{"formula": "CsBiSTe", "sg": "R3m, #160", "xc": "PBEsol0+SOC", "lowest Γ-point phonon frequency excluding acoustic modes (imaginary reported as negative) [cm⁻¹]": 22.01}
{"formula": "CoNi2Ga3", "sg": "P4/mmm, #123", "xc": "HSE", "calculated bandgap energy [eV]": 0.00}
{"formula": "YLaRu2Sn2", "sg": "P4mm", "case": "on the lattice of CaLaRu2Sn2", "xc": "GGA-PBEsol", "bulk resistivity × MFP, c direction [10⁻¹⁶ Ω m²]": 28.67}
{"formula": "CeCoGe3", "sg": "I4mm", "xc": "r²SCAN", "remark": "without LO-TO splitting", "maximum zone-center phonon frequency (no LO-TO splitting) [cm⁻¹]": 299}
{"formula": "RbScTe2", "sg": "P63/mmc, #194", "case": "biaxially strained by +1.6% in the (0001) plane", "xc": "r²SCAN", "lowest Γ-point phonon frequency excluding acoustic modes (imaginary reported as negative) [cm⁻¹]": 31.51, "average ε_∞": 6.776, "long-wavelength index of refraction (isotropic average)": 2.603}
{"formula": "Ca2BN2I", "sg": "R-3m", "xc": "MS-B86bl", "enthalpy of formation [eV/atom]": -1.24}
{"formula": "KYO2", "sg": "P63/mmc", "xc": "GGA-PBEsol", "mean atomic volume [Å^3/atom]": 15.7}
{"formula": "Ca2ZnGa3Al4", "sg": "P-4m2", "xc": "HSE", "mean atomic volume [Å^3/atom]": 20.1}